HgAg2SiSeS3 (Cm, #8) / G0W0@r2SCAN / minimum direct gap from r²SCAN-based G₀W₀ 1.60 eV / G₀W₀/r²SCAN gap difference E_g(direct) − E_g(fundamental) 0.15 eV
ZnZr3S (Cmcm, #63) / r²SCAN / ρ 6.26 g/cm³ / formation energy with respect to competing phases 8 meV per atom / cohesive energy E_c 5.18 eV per atom / DOS(E_F) 0.86 per eV per atom
Ni2Na3O5 (P-1, #2) / r2SCAN+U / E_form -1.32 eV per atom
TaGdC2 (R-3m, #166) / r²SCAN / E_form -0.54 eV per atom